DFT results

compound & symmetry & case & theory & remark & surface energy [J/m²] \\
\hline
CsSnBi(010) slab & Cmc2$_{1}$ & - & DFT (r2SCAN) & - & 0.14 \\
CsZnInAs$_{2}$(103) slab & I$\bar{4}$m2 & - & r2SCAN+rVV10 & - & 0.47 \\
MgAl$_{3}$(01$\bar{1}$3) slab & P3m1 & - & DFT (r2SCAN) & - & 0.84 \\
CaAu$_{5}$(100) slab & F$\bar{4}$3m & - & DFT (r2SCAN) & - & 0.86 \\
AgWO$_{3}$(221) slab & Pm$\bar{3}$m & - & DFT (r2SCAN) & - & 1.16 \\
Nb$_{2}$MoSb$_{2}$AsTe$_{4}$(211) slab & I$\bar{4}$2m & - & r2SCAN+rVV10 & may be polar & 1.05 \\
ThCoSb(100) slab & F$\bar{4}$3m & spin-unpolarized & DFT (r2SCAN) & may be polar & 1.24 \\
SnTa$_{2}$Se$_{4}$(0001) slab & R$\bar{3}$m & - & r2SCAN+rVV10 & - & 0.23 \\
4H-InSb(21$\bar{3}$0) slab & P6$_{3}$mc & - & DFT (r2SCAN) & - & 0.44 \\
Ti$_{3}$N(11$\bar{2}$3) slab & R$\bar{3}$c & - & DFT (r2SCAN) & - & 2.23 \\
2H-AlP(10$\bar{1}$0) slab & - & - & DFT (r2SCAN) & - & 0.92 \\
Ti5Sb3 & P63/mcm & (10-10) surface & DFT (r2SCAN) & - & 1.17 \\